Computed values

According to r2SCAN on r2SCAN+rVV10 geometries, a Hf atom (in C2H6HfN; bonded to N, and to 4 O of the surface) of the adsorbed product of the step O-H* + (O)2Hf(NMe2)2* → (O)3Hf(NMe2)* + HNMe2 (earlier: Hf(NMe2)4 binds at O-H and loses NMe2 as HNMe2, then the grafted group loses NMe2 as HNMe2 to another O-H) on hydroxylated m-HfO₂(001) at a bridging OH coverage of 7.6 nm⁻² (coverage 0.95 per nm²) (remark: the product may have lower forms) has a Bader charge of Hf (ground state) of 2.48 e, a Bader charge of Hf (with the core hole, counting its charge) of 2.58 e and an adsorbate's gain of Bader electrons with the core hole (which overstates the charge transfer) of 0.58.